Computed values

We ran PBE+D3(BJ) on Ta2Br5Cl3 [Cm] and found that its average volume per atom is 27.4 Å3/atom. We ran MACE-MPA-0 (machine-learned potential) on monoclinic IrPd3 [P2_1/m] and found that its average volume per atom is 15.0 Å3/atom. When hexagonal LiScS2 [P-6m2] is calculated with DFT-PBEsol, the average volume per atom is 20.4 Å3/atom. We ran MACE-MPA-0 (machine-learned potential) on orthorhombic BaAg2TiSe4 [I222] and found that its average volume per atom is 27.6 Å3/atom.